Crystal, Case, Theory, Remark, Result
the reaction CHCO* → CHC* + O* on Ru(0001), -, rev-vdW-DF2, not checked against measurements, reaction energy (each species adsorbed separately) -0.84 eV
vitreous Hf2Si2O5N2, "reaction Hf-O + H2O → Hf-OH + H-O of one molecule with one Hf-O bond, at one 2.11 Å bond picked as typical, with the attacked Hf bonded to 4 O and 2 N, and the leaving O to 1 Si and 2 Hf at angles of 97° and 100° to the bond, in the product", r²SCAN+rVV10, a learned potential made the glass; other bonds change too; the attacked bond doesn't fully break, distance from the attacked Hf to the leaving O 2.36 Å; distance from the attacked Hf to the molecule's O 2.20 Å; distance from the molecule's O to the transferred H 3.50 Å; distance from the leaving O to the transferred H 1.00 Å
wurtzite GaN with B on 16.7% of the cation sites, "(0001) film at -3% biaxial strain, one quasi-random Ga40B8N48 cell", DFT-LDA, not checked against measurements, longitudinal sound speed along c at open circuit 8.56 km/s
amorphous Al2O3 surface with an OH density of 7.2 nm⁻², "reaction O-H* + MoCl5 → O-MoCl4* + HCl at a full inhibitor layer of acetylacetone (enol) (bound by Hacac + OH* → C5H7O2* + H2O; 3.6 per nm²), supercell area 1.11 nm², p_gas = 10 Pa", transition-state theory on HSE06-D3(BJ)//r²SCAN+rVV10, "not checked against measurements; a surface atom is drawn up, over an unknown barrier; an unconfirmed saddle; one patch of a glass that a learned potential made; the adsorbed precursor is ionized, so this holds only at about one per cell; the slab has a lower form; with estimated vibrations", Arrhenius activation energy of the reaction from the adsorbed state (400 °C) 2.00 eV; log10 of the rate constant of the reaction from the adsorbed state in s⁻¹ (400 °C) -4.7
A-type lanthanum sesquioxide, "lanthanum vacancy (V_La), μ_tot(q = -1) = 0 μB, μ_tot(q = -2) = 1 μB, q = -2 in a metastable atomic configuration", DD-r²SCAN, a lower electronic state was found; one charge is never the lowest (negative U); such values missed their lab check, "relaxation energy (charge -1, from the geometry of charge -2) 2.79 eV; relaxation energy (charge -2, from the geometry of charge -1) 3.53 eV"
amorphous hydrogenated silicon with 10 at.% hydrogen content (simulated as H12Si108), "reaction Si-Si + H2 → Si-H + H-Si of one molecule with one Si-Si bond, at one 2.43 Å bond picked for a low product, with the attacked Si bonded to 4 Si, and the leaving Si to 4 Si at angles of 62°, 91° and 119° to the bond", rev-vdW-DF2 on r²SCAN+rVV10 geometries, the same calculation in r2SCAN+rVV10 missed its lab check on reaction energies; a learned potential made the glass; some cells of the glass have a lower form, "reaction energy (from the free gas and the empty glass, negative if favourable) -1.13 eV"
reduced-density amorphous InGaZnO4 (ρ = 5.24 g cm⁻³), "O atom (bonded to 3 In; 2.55 Å from the defect) at interstitial H (charge -1; as a hydroxyl; nearest metals Zn at 2.3 Å, Zn at 2.6 Å, In at 2.9 Å, In at 3.0 Å and In at 3.3 Å)", r2SCAN meta-GGA, "not checked against measurements; a learned potential made the glass; metals trap two of the electrons, and in HSE06 such forms are almost never as stable as charge +1; without the cell's charged background, about 0.2 eV higher per unit of positive charge; with the core hole its sign may differ", initial-state O 1s binding-energy shift (relative to its element's mean in the defect-free film) -0.38 eV; initial-state O 1s binding-energy shift (relative to the same atom without the defect) 0.11 eV
gas-phase reaction between MoO2Br2 and CH3 yielding MoO2Br and CH3Br by abstraction, -, CCSD(T)//ωB97X-D3(BJ), the same calculation in ωB97M-V missed its lab check on transition metals' reaction enthalpies, reaction enthalpy at 298 K 59.8 kJ/mol